DFT results

We ran r2SCAN+rVV10 on B3 C3 Ca1 in No. 189 and found that its density is 2.17 g/cm³, its energy above competing phases is 165 meV/atom, its cohesive energy is 6.51 eV/atom and its states at Fermi level is 0.27 per eV per atom.

When Ru2GaAl2 in I4/mmm is calculated with PBEsol, the phonon-limited resistivity at 300 K along the best direction is 8.03 μΩ cm, the ratio of the highest to the lowest resistivity by direction is 5.02, the phonon-limited resistivity at 77 K by Ziman's formula is 1.47 μΩ cm, the rise of the phonon-limited resistivity with temperature at 300 K is 0.379 % per K, the Drude lifetime of the electrons at 300 K is 25.7 fs and the plasma energy in PBEsol is 4.17 eV.